Computed values

1. stannite-type copper zinc germanium selenide, Li substitutional on Zn, in the growth regime where the defect forms most readily: r2SCAN with HSE06 band edges energy of defect formation with the Fermi level at the gap centre 0.17 eV
2. zircon-type lutetium orthovanadate (space group I41/amd), vanadium self-interstitial: r2SCAN with HSE06 band edges 0–0 transition energy for electron capture starting from charge state +3 2.38 eV, structural relaxation energy after a defect of charge +3 captures an electron 0.64 eV, average phonon energy for electron capture in charge state +3 71 meV, lower-bound Huang-Rhys factor for capture of an electron by the defect with charge +3 9.0, classical CC-diagram barrier to nonradiative electron trapping by a defect of charge +3 1.17 eV, emission peak energy for radiative electron capture in charge state +3 1.74 eV